Q: What does rev-vdW-DF2 on r2SCAN+rVV10 geometries give for the reaction Si-O + HCl → Si-Cl + H-O of one molecule with one Si-O bond in standard-density a-SiO2 network prepared by the bond-switch technique (at the bond with the lowest TS energy found) (remark: barely checked against measurements; the glass is a bond-switching model; probably about 0.2 eV too low, to judge by coupled cluster on molecules; the attacked bond doesn't fully break)?
A: The activation barrier (from the molecule's lowest state beside the bond) is 0.53 eV.

Task: estimate the HSE06-D3(BJ)//r2SCAN+rVV10 result for the reaction ZrCp(NMe2)3 → Zr(C5H5)(NMe2)2* + NMe2* (dissociative adsorption) on bare Si(100)-p(2×2) with asymmetric dimers (simulation cell of area 1.18 nm²) (remark: r2SCAN+rVV10 missed its lab check on barriers; crowded by its periodic images).
Answer: activation barrier (from the adsorbed state) 0.40 eV, transition-state energy (relative to the separated reactants) -3.43 eV and reverse barrier 0.89 eV